First-principles data

Task: estimate the r²SCAN result for Cu7Si2 (P-3m1) (at a pressure of 3 GPa).
Answer: average volume per atom 11 Å³/atom